With r2SCAN+rVV10, we obtain for Ga3Cl7 [Pna21] an energy above the ground-state hull of 14 meV atom⁻¹, a cohesive energy of the solid of 3.12 eV/atom and a ρ of 2.88 g cm⁻³. In the lab, it shows a density of 2.74 g/cm³.
Calculations on Fr2RbFeF6 [Fm-3m] with r2SCAN with spin–orbit coupling yield an orbital magnetic moment of iron with spins along the a axis of 0.010 μB.